Computed values

Formula & System & Functional & Remark & Mean d(M–O_3c) on the higher-E_vac face [Å] & Mean Bader charge on O atoms coordinated to 3 cations on the higher-vacuum-level face [e] \\
\hline
unsupported (101) nanosheet comprising 2 cationic layers of t-Hf₀.₅Zr₀.₅O₂ (P42/nmc) & 4 O replaced (2 F for each) per 45 Å² surface cell per side, layer-by-layer Hf/Zr ordering, indices of the 3.6 × 3.6 × 5.2 Å bulk cell & r2SCAN+rVV10 & not checked against measurements; the film left that phase as it relaxed, and what it became depends on the search & 2.09 & -1.30 \\